At the DFT-r2SCAN level, orthorhombic ScLa₃S₆ (No. 58) shows a V/N of 23.7 Å³/atom.
According to DFT-r2SCAN, orthorhombic Zn₅Co₅La₂ (No. 47) has a V/N of 16.1 Å³/atom.
At the r2SCAN+rVV10 shifted to the HSE06 gap level, trigonal Cd₂PbCs₃Cl₉ (No. 164) shows a threshold energy for direct absorption of 1 per micrometer of 4.24 eV, a computed offset of the absorption onset above the band gap of 1.11 eV, a threshold energy for direct absorption of 10 per micrometer of 4.31 eV, a linear absorption coefficient (direct transitions, 589 nm) of 0.00 per μm and a maximum theoretical PV efficiency for a 0.5-micrometer-thick absorber (direct absorption only) of 0.0 %.
According to DFT-r2SCAN, orthorhombic Ni₂Hf₃Ge₃ (No. 63) has an E_f of -0.74 eV atom⁻¹.
According to DFT-r2SCAN, BaAg4Sn6 (P-6m2) has a tin 5p occupation number per atom of 2.7 and a band center ε_5p − EF of occupied Sn states of -3.21 eV.
According to r2SCAN + SOC, orthorhombic GaBr₂ (No. 52) has a valence-band spin splitting of 0.00 meV, a k-linear spin-splitting coefficient of the valence band of 0.00 eV Å, a spin-orbit-induced spin splitting in the conduction band of 0.00 meV and a conduction band spin splitting parameter αc of 0.00 eV Å.
According to DFT-r2SCAN, tetragonal Ag₃Mg₂La (No. 123) has an ε′(633 nm) of -12 and an Im(ε) at 633 nm of 15.
According to DFT-r2SCAN, AgNiSe2 (P63/mmc) has a distance between the nearest nickel and selenium atoms of 2.42 Å and a distance between the nearest silver and selenium atoms of 2.49 Å.
According to DFT-r2SCAN, hexagonal Al₃CuSc₂ (No. 194) has a plasma frequency ωp of 3.55 eV, a √⟨v_F²⟩ of 3.58 ×10⁵ m/s, a ρ0λ product of 14.9 ×10⁻¹⁶ Ω m², a minimum unscreened plasma frequency of 3.42 eV, a ħω_p (max) of 3.80 eV and a best-axis ρλ of 12.9 ×10⁻¹⁶ Ω m².
At the r2SCAN+rVV10 level, BaPbTeSe (P4/mmm) shows a splitting of the top two valence bands of 0.57 eV.
At the r2SCAN+rVV10 level, orthorhombic PuAgKSe₃ (No. 63) shows an abs(m_spin) on Pu (SOC) of 4.07 μ_B.
At the DFT-r2SCAN level, orthorhombic PdMo₅Nb₆ (No. 71) shows an electronic density of states at the Fermi level N(EF) of 0.50 per eV per atom.
According to DFT-r2SCAN, Ni2Pt3Ga3 (P63/mcm) has an unscreened free-electron (Drude) plasma energy of 3.93 eV, a lowest principal unscreened plasma frequency of 3.63 eV, a lowest plasmon frequency of 17.94 eV, a LSPR quality factor −ε′/ε″ (λ = 633 nm) of 0.14, a solar absorptance αs (opaque) of 44 % and a T_vis of a 10 nm film of 28 %.
At the DFT-HSE06 level, orthorhombic Cu₂Lu₂O₅ (No. 33) shows a computed bandgap of 3.63 eV.
According to DFT-HSE06, tetragonal RuCs₂Cl₅F (No. 107) has a computed bandgap of 2.05 eV.
At the r2SCAN+rVV10 level, monoclinic Ca₃Na₂Br₈ (No. 12) shows a distance between the nearest sodium and bromine atoms of 2.82 Å and a distance between the nearest calcium and bromine atoms of 2.83 Å.